DFT results

CrTeS (space group R-3m) by r2SCAN+rVV10 -> sizes of spin moments (with spin-orbit coupling, Cr) 2.62 μB, net spin moment (with spin-orbit coupling) 2.64 μB per formula unit
Sr2Mn2SnO8 (space group C2/m) by r2SCAN+U -> sizes of spin moments (with spin-orbit coupling, Mn) 2.63 μB
Fr2NaVF6 (space group C2/m) by r2SCAN+U -> sizes of spin moments (with spin-orbit coupling, V) 1.54 μB, net spin moment (with spin-orbit coupling) 2.00 μB per formula unit
CoIrAsO6 (space group P-31c) by r2SCAN+U -> sizes of spin moments (with spin-orbit coupling, Co) 2.60 μB, sizes of spin moments (with spin-orbit coupling, Ir) 0.65 μB, net spin moment (with spin-orbit coupling) 1.20 μB per formula unit
Fr2MnTe2S6 (space group P-3c1) by r2SCAN+rVV10 -> sizes of spin moments (with spin-orbit coupling, Mn) 4.35 μB
Ni2PdPt (space group Cmmm) by r2SCAN -> sizes of spin moments (with spin-orbit coupling, Ni) 0.96 μB, sizes of spin moments (with spin-orbit coupling, Pd) 0.35 μB, sizes of spin moments (with spin-orbit coupling, Pt) 0.35 μB, net spin moment (with spin-orbit coupling) 2.44 μB per formula unit
Fr3NpCl6 (space group C2/m) by r2SCAN+rVV10 -> sizes of spin moments (with spin-orbit coupling, Np) 3.55 μB, net spin moment (with spin-orbit coupling) 3.88 μB per formula unit
Cs2MnI2Br4 (space group I4/mmm) by r2SCAN+U+rVV10 -> sizes of spin moments (with spin-orbit coupling, Mn) 3.89 μB, sizes of spin moments (with spin-orbit coupling, I) 0.25 μB, net spin moment (with spin-orbit coupling) 3.10 μB per formula unit
NiPt2 (space group Pnma) by r2SCAN -> sizes of spin moments (with spin-orbit coupling, Ni) 1.11 μB, sizes of spin moments (with spin-orbit coupling, Pt) 0.27 μB, net spin moment (with spin-orbit coupling) 1.56 μB per formula unit
SrNpO2(SeO3)2 (space group P-1) by r2SCAN -> sizes of spin moments (with spin-orbit coupling, Np) 0.73 μB
Rh2Cm2O7 (space group Fd-3m) by r2SCAN -> sizes of spin moments (with spin-orbit coupling, Rh) 0.44 μB, sizes of spin moments (with spin-orbit coupling, Cm) 5.98 μB, net spin moment (with spin-orbit coupling) 11.70 μB per formula unit
MgOsF6 (space group R-3) by r2SCAN -> sizes of spin moments (with spin-orbit coupling, Os) 0.96 μB, net spin moment (with spin-orbit coupling) 1.88 μB per formula unit